First-principles data

[MGGAC] potassium hexafluoropalladate(IV) (K₂PdF₆) (space group P3̄m1), neutral point defect V_K, calculated in a cell of 27 atoms: net spin magnetic moment per cell = 1.002 μB, largest local spin magnetic moment μ_spin = 0.141 μB